Task: estimate the DFT-PBEsol result for Cu substituting for Pd (next to 4 Ca and 8 Pd) in CaTaPd6 [P4/mmm] (1 in 24) (remark: doubtful).
Answer: substitution energy 0.7 eV

Task: estimate the DFT (LDA) result for I substituting for S (site 2 of 3) in NaScP2S6 [Fdd2] (1 in 24) (remark: doubtful: it includes the strain energy of another functional's geometry).
Answer: substitution energy 0.9 eV

Task: estimate the WC result for a substitutional Zn impurity at the Cu site (ZnCu) (site 3 of 3) in Cu9LaSr2 [No. 12] (1 in 27) (remark: doubtful: it includes the strain energy of another functional's geometry).
Answer: substitution energy -0.3 eV

Q: What does r²SCAN+SOC give for a substitutional Cd impurity at the In site (CdIn) (site 1 of 4) in In4NPAs2 [No. 6] (1 in 16) (remark: doubtful: it includes the strain energy of another functional's geometry)?
A: The substitution energy is 1.0 eV.

Task: estimate the SG4 result for As substituting for Ag in L12 Pt3Ag [Pm-3m] (1 in 8).
Answer: substitution energy -0.4 eV

Task: estimate the DFT (r2SCAN) result for a substitutional Zn impurity at the Ni site (ZnNi) (site 7 of 7) in Ni7IrGeSi7 [No. 6] (1 in 14).
Answer: substitution energy 1.8 eV

Task: estimate the optB86b-vdW result for Rb substituting for K in KYRuH6 [F-43m] (1 in 8) (remark: doubtful: it includes the strain energy of another functional's geometry).
Answer: substitution energy 0.9 eV

Q: What does PET-OMat-S (machine-learned potential) give for a substitutional In impurity at the Pb site (InPb) (6-fold site) in Pb2STe [No. 26] (1 in 16)?
A: The substitution energy is 0.4 eV.

Q: What does DFT (r2SCAN) give for Co substituting for Mn in CrMn2Si [Fm-3m] (1 in 16)?
A: The substitution energy is -0.2 eV.

Q: What does hybrid DFT (HSE06) give for a substitutional Te impurity at the As site (TeAs) in HgMgSi2As4 [No. 82] (1 in 20) (remark: doubtful: it includes the strain energy of another functional's geometry)?
A: The substitution energy is 1.3 eV.

Task: estimate the DFT-PBEsol result for a substitutional B impurity at the C site (BC) in Ta2TiC2 [No. 15] (1 in 12).
Answer: substitution energy 0.8 eV

Q: What does MACE-MPA-0 (machine-learned potential) give for a substitutional Ge impurity at the In site (GeIn) in InZn2LaMg [No. 119] (1 in 5)?
A: The substitution energy is -0.1 eV.

Task: estimate the DFT (r2SCAN) result for a substitutional Hf impurity at the Ca site (HfCa) in Co5Ca [No. 191] (1 in 6).
Answer: substitution energy -0.9 eV

Q: What does MACE-MPA-0 (machine-learned potential) give for a substitutional O impurity at the N site (ON) (site 6 of 6) in GaIn3Sc2N6 [No. 8] (1 in 24)?
A: The substitution energy is -3.2 eV.

Task: estimate the BEEF-vdW result for a substitutional Nb impurity at the Zr site (NbZr) (site 1 of 2) in MoZrHfN3 [No. 187] (1 in 8) (remark: doubtful: it includes the strain energy of another functional's geometry).
Answer: substitution energy 0.9 eV

Task: estimate the DFT-PBEsol result for a substitutional Sn impurity at the Ge site (SnGe) in Ga4Cu3Sr2Ge [No. 115] (1 in 4).
Answer: substitution energy 0.1 eV